{"compound": "a free-standing (100) film of 6 cation layers cut from antipolar orthorhombic (Pbca) ZrO2", "system": "indexed on a 10.1 × 5.3 × 5.1 Å cell, with 3 H2O taken up on each face per 27 Å² cell", "method": "LDA on r2SCAN+rVV10 geometries", "remark": "the same calculation in r2SCAN+rVV10 missed its lab check; the bare film is only metastable", "E_ads per H2O on the clean slab (negative if exothermic) [eV]": -1.641}
{"compound": "Sc on Hf's site near the interface of monoclinic HfO2(001) on amorphous SiO2", "system": "1.1 Å into monoclinic HfO2 from interface 2, site bonded to 7 O", "method": "HISS", "remark": "one site in one model; a metastable level in HSE06; the same calculation in HSE06 missed its lab check", "Fermi level above the monoclinic HfO2 VBM at which charge states 0 and -1 have equal formation energy [eV]": 1.72}